Calculated properties

Within rev-vdW-DF2//r2SCAN+rVV10, the reaction WF6 → WF5* + F* at a full inhibitor layer of bis(dimethylamino)dimethylsilane (bound by SiMe2(NMe2)2 + H* → SiC4H12N* + C2H7N; 1.8 per nm²), less one molecule per cell, on amorphous Al2O3 with 7.2 OH per nm² (1.11 nm² cell) (remark: not checked against measurements; one patch of a glass that a learned potential made; other bonds change too; the slab has a lower form) is found to have a reaction energy with the products still adsorbed, referenced to the separated reactants of -1.70 eV.
Within rev-vdW-DF2, the dissociation of adsorbed CH3 into adsorbed CH2 and H on Ru(0001) (remark: not checked against measurements) is found to have a surface reaction energy ΔE, each adsorbate in its own cell of -0.19 eV.
the reaction SiH2CH3* → CH3* + SiH2* on Co/Si-terminated CoSi(100) was studied in optB88-vdW//rev-vdW-DF2 (remark: not checked against measurements), where its surface reaction energy ΔE, each adsorbate in its own cell equals 0.29 eV.
the reaction Al(C2H5)3I* → Al(C2H5)2I* + C2H5* on Al-terminated γ-TiAl(110) was studied in RPBE//rev-vdW-DF2 (remark: this method puts whole depositions too far uphill), where its surface reaction energy ΔE, each adsorbate in its own cell equals -0.20 eV.
Within rev-vdW-DF2, the surface reaction Ta(NH)I2(ads) → Ta(HI)NI(ads) on N-terminated ε-TaN(10-11) (remark: this method puts whole depositions too far uphill) is found to have a surface reaction energy ΔE, each adsorbate in its own cell of 1.98 eV.
Within optB88-vdW//rev-vdW-DF2, the reaction CH3CH2CH3* → CH3CHCH3* + H* on Si-terminated C49-TiSi2(021) (axes a < c < b) (remark: not checked against measurements) is found to have a surface reaction energy ΔE, each adsorbate in its own cell of -0.29 eV.
Within r2SCAN on r2SCAN+rVV10 geometries, the reaction Ti-O + H2 → Ti-H + H-O of one molecule with one Ti-O bond in glassy TiO2 (mean over 3 typical bonds) (remark: the same calculation in r2SCAN+rVV10 missed its lab check on reaction energies; a learned potential made the glass; the search is unsure in glasses with a metal; reducing the cations instead may be far more favourable; at some sites the attacked bond doesn't fully break; at some sites it includes a lasting rearrangement of the glass) is found to have a ΔEr with respect to the isolated gas molecule and the empty glass host (exothermic if < 0) of 1.68 eV.
Within rev-vdW-DF2, the reaction CH3CHCH2N(CH3)CH3* → CH3CCH2N(CH3)CH3* + H* on Ni/Si-terminated NiSi(111) (remark: not checked against measurements) is found to have a surface reaction energy ΔE, each adsorbate in its own cell of -0.12 eV.
Within RPBE//rev-vdW-DF2, the reaction CH3CH2CH2* → CH3CH2CH* + H* on Mo(321) (remark: not checked against measurements) is found to have a surface reaction energy ΔE, each adsorbate in its own cell of 0.06 eV.
Within rev-vdW-DF2//r2SCAN+rVV10, the etch step (*Si)2SiCl2 → the surface without it + SiCl2(g) (SiCl2 leaving; once the site has reacted with 1 Cl2) on Si0.5Ge0.5(100)-2×1 with one Cl saturating the dangling bond of each dimer atom (at the Si that starts bonded to Cl at 2.04, Cl at 2.06, Si at 2.33 and Si at 2.33 Å, whose 2.33 Å bond breaks, 1.22 nm² cell) (remark: r2SCAN+rVV10 missed its lab check on desorption; includes the strain of a crowded layer; one random arrangement of the alloy) is found to have a reaction energy to separated products of 1.64 eV.
The reaction O-H* + Ta(NMe2)5 → O-Ta(NMe2)4* + HNMe2 (Ta(NMe2)5 = pentakis(dimethylamido)tantalum) at a full inhibitor layer of bis(dimethylamino)dimethylsilane (bound by SiMe2(NMe2)2 + H* → SiC4H12N* + C2H7N; 0.7 per nm²) on methylated amorphous SiO2 (a model of SiOCH), with 2.8 Si-CH3 and 1.4 OH per nm² (1.45 nm² cell) was studied in ωB97M-V//r2SCAN+rVV10 (remark: not checked against measurements; one patch of a glass that a learned potential made; the slab may have a lower form), where its reaction energy with the products still adsorbed, referenced to the separated reactants equals -1.29 eV and its reaction energy between isolated reactants and isolated products equals -0.75 eV.
the reaction MoCl2* + H* → MoCl* + HCl* on Si-terminated Mo5Si3(110) was studied in r2SCAN+rVV10//rev-vdW-DF2 (remark: this method puts whole depositions too far uphill), where its surface reaction energy ΔE, each adsorbate in its own cell equals 2.36 eV.
Within r2SCAN+rVV10//rev-vdW-DF2, the reaction CHNH* → CNH* + H* on Al-terminated θ-CuAl2(001) (remark: not checked against measurements) is found to have a surface reaction energy ΔE, each adsorbate in its own cell of 1.13 eV.
Within HSE06-D3(BJ)//r2SCAN+rVV10 with a CCSD(T) cluster correction, the reaction Br* + H* → HBr(g) (recombinative desorption) at the two atoms of one dimer (Si-Br and Si-H) on otherwise hydrogen-covered silicon (001)-(2×1) surface (2.36 nm² cell) (remark: not checked against measurements) is found to have a reaction energy to the separated products of 3.10 eV, a ΔE_rxn (adsorbed products, before desorption) of 2.93 eV and a desorption energy of the gaseous product of 0.18 eV.
Al(Me-amd)I2* → AlI2* + Me-amd* on Al/Ir-terminated IrAl(110) (Me-amd: N,N'-dimethylacetamidinate) was studied in r2SCAN+rVV10//rev-vdW-DF2 (remark: this method puts whole depositions too far uphill; an adsorbate has partly split), where its surface reaction energy ΔE, each adsorbate in its own cell equals 0.20 eV.
Within r2SCAN+rVV10, the etch step *ReO3 + *Cl → ReO3Cl(g) (the Re is an adatom, and takes Cl from the terrace) on Re(0001) with 3.8 Cl per nm² on its terrace (1.05 nm² cell) (remark: not checked against measurements; other bonds change too) is found to have a reaction energy to the separated products of 4.33 eV, a surface reaction energy before product desorption of 0.20 eV, a product desorption energy of 4.14 eV and a ΔE_des of the volatile product from its most stable adsorbed configuration located of 3.44 eV.
Within RPBE//rev-vdW-DF2, the conversion of adsorbed WHOCl3 and adsorbed hydrogen into adsorbed WOCl3 and adsorbed H2 on W(110) (remark: this method puts whole depositions too far uphill) is found to have a surface reaction energy ΔE, each adsorbate in its own cell of 0.11 eV.
the reaction SiF2I* → SiFI* + F* on Si-terminated tetragonal MoSi2(112) was studied in optB88-vdW//rev-vdW-DF2 (remark: not checked against measurements), where its surface reaction energy ΔE, each adsorbate in its own cell equals -0.12 eV.
Within RPBE//rev-vdW-DF2, the reaction ScCp2Cl* + Al(CH3)2Cl* → ScCp2* + Al(CH3)2Cl2* on Al/Sc-terminated Al3Sc(111) (remark: this method puts whole depositions too far uphill) is found to have a surface reaction energy ΔE, each adsorbate in its own cell of 0.71 eV.
Within optB88-vdW//r2SCAN+rVV10, the reaction Ru(EtCp)2 → Ru(EtCp)* + EtCp* (Ru(EtCp)2 = bis(ethylcyclopentadienyl)ruthenium) at a full inhibitor layer of (dimethylamino)trimethylsilane (bound by SiMe3(NMe2) → SiC5H14N* + ½ H2; 2.0 per nm²), less one molecule per cell, on bare Co(0001) (1.47 nm² cell) (remark: not checked against measurements) is found to have a reaction energy with the products still adsorbed, referenced to the separated reactants of -1.78 eV.
The reaction SiH2(g) + H* → SiH3* (insertion in a surface bond) at a surface Ge atom on Ge(111)-H surface (1.25 nm² cell) was studied in ωB97M-V//r2SCAN+rVV10 with a CCSD(T) cluster correction (remark: not checked against measurements; a structure isn't fully relaxed), where its energy of reaction, from isolated reactants to product equals -2.89 eV.
Within RPBE//rev-vdW-DF2, Al(Me-amd)Cl2* → AlCl2* + Me-amd* on Al/Co-terminated CoAl(110) (Me-amd: N,N'-dimethylacetamidinate) (remark: this method puts whole depositions too far uphill) is found to have a surface reaction energy ΔE, each adsorbate in its own cell of -0.24 eV.
Within RPBE//rev-vdW-DF2, AlFI2(ads) → AlFI(ads) + I(ads) on Al-terminated Al3Ta(110) (remark: this method puts whole depositions too far uphill) is found to have a surface reaction energy ΔE, each adsorbate in its own cell of 0.36 eV.
Within rev-vdW-DF2, the reaction NbH3Cp2* + H* → NbH3(Cp)* + CpH* on Si-terminated NbSi2(10-12) (remark: this method puts whole depositions too far uphill; the surface itself rearranges) is found to have a surface reaction energy ΔE, each adsorbate in its own cell of -1.46 eV.
The reaction H2O(g) → OH* + H* (dissociative adsorption; OH goes to the Si atom and H to the C atom) at an atom of a step's edge and the lower terrace's nearest (bare C and bare Si) on otherwise hydrogen-terminated 4H-SiC(0001) surface with steps one bilayer high (2.62 nm² cell) was studied in RPBE//r2SCAN+rVV10 (remark: not checked against measurements), where its energy of reaction, from isolated reactants to product equals -3.93 eV.
The reaction BH3(g) → BH2* + H* (dissociative adsorption; BH2 goes to the Sb atom and H to the Si atom) at the two atoms of one dimer (bare Si and bare Sb) on clean Si(001)-(2×1) (2.36 nm² cell) was studied in rev-vdW-DF2//r2SCAN+rVV10 (remark: not checked against measurements; other bonds change too), where its energy of reaction, from isolated reactants to product equals -1.40 eV.
The reaction N-H* + Ru(tmm)(CO)3 → N-Ru(CO)3(tmm·H)* (Ru(tmm)(CO)3 = tricarbonyl(trimethylenemethane)ruthenium) at a full inhibitor layer of CF3COOH (bound by CF3COOH + NH2* → C2O2F3* + NH3; 3.4 per nm²), less one molecule per cell, on amorphous Si3N4, surface groups: 4.3 NH2/nm² + 4.3 NH/nm² (1.16 nm² cell) was studied in optB88-vdW//r2SCAN+rVV10 (remark: not checked against measurements; its edge-sharing tetrahedra may be unusually reactive; one patch of a glass that a learned potential made; the slab has a lower form), where its reaction energy with the products still adsorbed, referenced to the separated reactants equals -0.21 eV.
The etch step *AlBr + *Br → AlBr2(g) (the Al is an adatom, and takes Br from the terrace) on RuAl(110) surface carrying 4.0 Br atoms per nm² on its terrace (1.00 nm² cell) was studied in r2SCAN+rVV10 (remark: not checked against measurements; other bonds change too; r2SCAN+rVV10's magnetism here may be an artefact), where its surface reaction energy before product desorption equals 0.11 eV.
the dissociation of star-shaped C4* into CCC* and C* on Si-terminated CoSi2(111) (star-C4: three bare carbon atoms around a fourth) was studied in rev-vdW-DF2 (remark: not checked against measurements; the surface itself rearranges), where its surface reaction energy ΔE, each adsorbate in its own cell equals 0.20 eV.
Within r2SCAN+rVV10, the reaction Hf(NMe2)4 → HfC8H24N4(H)* (in which the surface's O-H bond parts, with what it took from the surface in brackets; Hf(NMe2)4 = tetrakis(dimethylamido)hafnium) at a full inhibitor layer of (diethylamino)trimethylsilane (bound by SiMe3(NEt2) + H* → SiC3H9* + C4H11N; 2.5 per nm²), less one molecule per cell, on amorphous HfO2 with 6.7×10¹⁴ OH/cm² (1.19 nm² cell) (remark: not checked against measurements; a product has no bond to the surface, and might desorb; one patch of a glass that a learned potential made) is found to have a reaction energy with the products still adsorbed, referenced to the separated reactants of -0.89 eV.
Within rev-vdW-DF2//r2SCAN+rVV10, the reaction Hf(NEtMe)4 → Hf(NEtMe)3* + NEtMe* (with further changes of bonds; Hf(NEtMe)4 = tetrakis(ethylmethylamido)hafnium) on hydroxylated m-ZrO2(-111) slab carrying 4.5 bridging OH per nm² (1.33 nm² cell) (remark: not checked against measurements; other bonds change too) is found to have a reaction energy before product desorption, relative to the separated reactants, with the surface annealed of -3.85 eV.
the conversion of adsorbed CNC(CH3)NC and adsorbed oxygen into adsorbed CNC(CH2)NC and adsorbed OH on Rh(111) was studied in optB88-vdW//rev-vdW-DF2 (remark: not checked against measurements), where its surface reaction energy ΔE, each adsorbate in its own cell equals 1.04 eV.